Calculated properties

## InGaZnO4 quenched into the amorphous state at 270 K ps⁻¹, Ga atom (neighbours O at 1.82, 1.82, 1.84 and 1.91 Å; nearest metal Zn at 2.99 Å; 4.48 Å from the defect) at an O vacancy (charge +1; the missing O was bonded to 1 In and 3 Zn; nearest metals In at 1.8 Å, Zn at 2.2 Å, Zn at 2.4 Å, Zn at 2.5 Å and Ga at 3.5 Å)
LAK on r2SCAN geometries results
remark: not checked against measurements; a learned potential made the glass; it may ionize in a larger cell; the isotropic part lacks core polarization; this form is never the stable one in HSE06
isotropic hyperfine parameter for ⁶⁹Ga: 121 MHz
⁶⁹Ga principal hyperfine coupling (smallest in magnitude): 116 MHz
⁶⁹Ga hyperfine coupling A_yy (intermediate-magnitude principal value): 117 MHz
principal value of A(⁶⁹Ga) with the largest magnitude: 129 MHz